LiCoAsO4 (lithium cobalt arsenate) [Pc]
functional: PBE
mean atomic volume: 13 A^3/atom